Computed values

- monoclinic ordered Cd0.6Zn0.4Te0.2Se0.8 (space group Cm): Stillinger-Weber (force field) v_t (polycrystal) 2.192 km/s, elastic-constant Debye temperature T_D 243.8 K
- Sc2Zn2Sn, slab model of the (100) surface, roughly 10 angstroms thick, using the ordered phase's crystallographic axes, outermost scandium atoms replaced by yttrium: v2-sregTM vacuum work function 3.35 eV
- trigonal NbS (space group P-3m1), Mo substitutional on Nb, on 1 of 18 sublattice sites: PBEsol substitution energy E_sub 1.24 eV
- tetragonal Sc5CoGa4 (space group P4/mmm): HSE06 calculated band gap E_g 0.00 eV
- trigonal CeH2P2O6 (space group P-3m1), atomically thin sheet, 1 monolayer: r²SCAN+D4 heat of formation -2.24 eV per atom
- tetragonal Zr4AuAg (110) (space group P4/mmm), 4.6-Å-thick slab: SG4 vacuum work function 3.87 eV
- tetragonal TiV4Pt5 (space group P4/mmm): MACE-MPA-0 (machine-learned potential) shear modulus (VRH average) 115.5 GPa, isotropic Young's modulus in the Voigt–Reuss–Hill (VRH) scheme 297.6 GPa, elastic tensor component C11 429.3 GPa, elastic tensor component C12 124.3 GPa, elastic tensor component C13 150.1 GPa, elastic tensor component C33 401.9 GPa
- monoclinic ordered MgIn0.5Al1.5O4 (space group C2/m): CAM-B3LYP calculated largest energy gap near the Fermi level 8.695 eV, calculated HOMO-LUMO gap 8.695 eV
- orthorhombic Zr2TiCo6P6 (space group Fmmm): r2SCAN heat of formation -0.87 eV per atom
- tetragonal Ce2Cu2In (space group P4/mbm): r2SCAN volume 22.0 A^3/atom
- orthorhombic Zr3Ge2SiN8 (space group Imm2), neutral N vacancy (next to 1 Ge and 3 Zr), cell size N_atoms = 28: optB86b-vdW (remark: doubtful: the moment doesn't fit the electron count, so bands are partly filled on this k-mesh) M_tot per cell 0.582 μB, largest local magnetic moment (spin contribution) 0.090 μB
- trigonal Ba2Sr7 (space group P-31m), neutral interstitial H atom, cell size N_atoms = 27: PBEsol calculated HOMO-LUMO gap 0.000 eV